gaseous Se(NEtMe)(OH), name: (ethylmethylamido)(hydroxo)selenium by binary-encounter-Bethe (BEB) theory on G0W0 levels//ωB97X-D3(BJ) (remark: not checked against measurements) => total electron-impact ionization cross section at 10 eV 0.389 Å², total electron-impact ionization cross section at 12 eV 1.15 Å², total electron-impact ionization cross section at 15 eV 2.87 Å², total electron-impact ionization cross section at 20 eV 6.66 Å², total electron-impact ionization cross section at 30 eV 12.2 Å², total electron-impact ionization cross section at 50 eV 16.7 Å²
gaseous Si(allyl)Me3, name: (allyl)trimethylsilane by binary-encounter-Bethe (BEB) theory on G0W0 levels//ωB97X-D3(BJ) (remark: not checked against measurements) => total electron-impact ionization cross section at 10 eV 0.145 Å², total electron-impact ionization cross section at 12 eV 0.805 Å², total electron-impact ionization cross section at 15 eV 2.95 Å², total electron-impact ionization cross section at 20 eV 8.04 Å², total electron-impact ionization cross section at 30 eV 15.2 Å², total electron-impact ionization cross section at 50 eV 20.6 Å²